DFT results

Formula, Space group, System, Method, Remark, Result
CoV, Pm3̄m, -, PBEsol, -, orbital moment of the most magnetic element 0.037 μB
PdFeS₂, P6̄m2, -, r²SCAN, doubtful, orbital moment of the most magnetic element 0.037 μB
Mn₂VSi, P4/mmm, +1.5% equibiaxial strain in (001), PBEsol, -, "orbital moment of the most magnetic element 0.012 μB; energy relative to the unstrained cell 6.668 meV/atom; mean in-plane stress, positive in tension 6.601 GPa"
Pt₃Fe, I4/mmm, -, LDA, -, orbital moment of the most magnetic element 0.093 μB
MnCo2Sn, Fm-3m, +3% uniaxial strain along [110], PBEsol, -, "orbital moment of the most magnetic element 0.020 μB; energy relative to the unstrained cell 7.964 meV/atom; uniaxial stress, positive in tension 6.843 GPa"
Cu3Au-type Pt₃Cr, -, -, PBEsol, -, orbital moment of the most magnetic element 0.140 μB
Cu₂PtMn, P4/mmm, -, LDA, -, orbital moment of the most magnetic element 0.020 μB
Heusler Fe₂MnSi, -, -, LDA, -, orbital moment of the most magnetic element 0.017 μB
GaCoRuTa, F4̄3m, +1% equibiaxial strain in (111), LDA, -, "orbital moment of the most magnetic element 0.030 μB; energy relative to the unstrained cell 3.391 meV/atom; mean in-plane stress, positive in tension 4.093 GPa"
Sc2MnFeIr2Al2, P-4m2, -, rVV10, -, orbital moment of the most magnetic element 0.087 μB; Poisson's ratio (Hill average) 0.276; longitudinal speed of sound in a polycrystal 5.286 km/s; transverse speed of sound in a polycrystal 2.939 km/s; elastic Debye temperature 394.6 K
MnRbS₂, I4̄m2, cell parameters taken from RbMnSe₂, PBEsol, -, orbital moment of the most magnetic element -0.001 μB
CoRu2Sb, Fm-3m, +3% biaxial strain in the (111) plane, PBEsol, -, "orbital moment of the most magnetic element 0.154 μB; energy relative to the unstrained cell 29.61 meV/atom; mean in-plane stress, positive in tension 10.94 GPa"
PdCoMnV, Pmmm, -, PBEsol, doubtful, orbital moment of the most magnetic element 0.017 μB; shear modulus (Hill average) 112.7 GPa; Young's modulus (Hill average) 277.6 GPa; Poisson's ratio (Hill average) 0.232; longitudinal speed of sound in a polycrystal 5.891 km/s; transverse speed of sound in a polycrystal 3.481 km/s
V₂MnB₄, Immm, -, r²SCAN+rVV10, doubtful, orbital moment of the most magnetic element -0.003 μB
Co₃Nb, I4/mmm, -, optPBE-vdW, -, orbital moment of the most magnetic element 0.032 μB
Ni₄PdMnFe₂, P4/mmm, -, LDA, -, orbital moment of the most magnetic element 0.067 μB; Poisson's ratio (Hill average) 0.289; longitudinal speed of sound in a polycrystal 5.969 km/s; transverse speed of sound in a polycrystal 3.254 km/s; elastic Debye temperature 488.2 K
SnAl₂Fe₃, P3̄m1, -, LDA, -, orbital moment of the most magnetic element 0.020 μB; Poisson's ratio (Hill average) 0.271; longitudinal speed of sound in a polycrystal 6.681 km/s; transverse speed of sound in a polycrystal 3.747 km/s; elastic Debye temperature 540.2 K
Zr2VMnGe2, P-4m2, -, LDA, -, orbital moment of the most magnetic element 0.023 μB; Poisson's ratio (Hill average) 0.322
Ni₃Co, I4/mmm, -, PBEsol, -, orbital moment of the most magnetic element 0.078 μB; shear modulus (Hill average) 117.9 GPa; Young's modulus (Hill average) 302.8 GPa; elastic constant C11 327.6 GPa; elastic constant C12 189.1 GPa; elastic constant C13 185.1 GPa